Formula & Case & Functional & Remark & Stable charge state across the a-In$_3$GaZn$_2$O$_8$ band gap [e] \\
\hline
an O vacancy with added H near the interface of amorphous Al2O3 on amorphous In3GaZn2O8 & 5.2 Å into the amorphous Al2O3 from interface 1 & HSE06 & one site in one model; shallow levels aren't counted; the passivant doesn't stay bonded at the defect; includes a wider rearrangement of the stack & 3 \\
V_O–F complex near the a-HfO$_2$/a-In$_3$GaZn$_2$O$_8$ interface & distance from interface 1 into the amorphous In$_3$GaZn$_2$O$_8$: 0.5 Å & HSE06 & one site in one model; shallow levels aren't counted & 1 \\